r2SCAN+rVV10 gives Rb<sub>4</sub>AuBrCl<sub>2</sub> (I4/mmm, #139) an E<sub>hull</sub> of 45 meV/atom, a cohesive energy of the solid of 3.06 eV/atom, a crystallographic density D<sub>x</sub> of 3.80 g cm⁻³ and a formation energy per atom including spin-orbit coupling of -1.639 eV/atom. DFT-r2SCAN predicts that Ag<sub>2</sub>GaS<sub>3</sub> (Imm2, #44) has an elastic constant C<sub>11</sub> of 89.1 GPa, an elastic constant C<sub>12</sub> of 40.5 GPa, an elastic constant C<sub>13</sub> of 56.8 GPa, an elastic constant C<sub>22</sub> of 84.8 GPa, an elastic constant C<sub>23</sub> of 61.8 GPa and an elastic constant C<sub>33</sub> of 90.2 GPa. DFT-r2SCAN gives Ta4V2Si3C3 (C2/c) a Fermi-level density of states g(E<sub>F</sub>) in the presence of SOC of 0.44 per eV per atom and a binding energy per atom relative to free atoms (SOC included) of 6.92 eV/atom. DFT-r2SCAN gives Sr2Pd4BiSb3 (P-4m2) a Fermi-level density of states g(E<sub>F</sub>) in the presence of SOC of 0.41 per eV per atom. DFT-r2SCAN predicts that CaIn<sub>6</sub>Bi (Cmmm, #65) has a lightness (L*) of 93, an a* coordinate in CIELAB color space of -1, a CIELAB b* (+ yellow, − blue) of 2 and a C* value in CIELAB color space of 2. DFT-r2SCAN predicts that MgPd<sub>7</sub>Si<sub>2</sub> (I4/mmm, #139) has an average interband dielectric loss factor ε″ over the 800–2500 nm band of 45. DFT-r2SCAN predicts that the 193Ir Mössbauer spectrum of Rh2IrZn8 (Immm) has an iridium isomer shift referenced to metallic iridium of -0.69 mm/s. DFT-r2SCAN gives Sr<sub>2</sub>Ga<sub>3</sub>Ge (Pmm2, #25) a 450 nm reflectance of 41 %, a 550 nm reflectance of 49 %, a 633 nm reflectance of 43 % and a 650 nm reflectance of 42 %.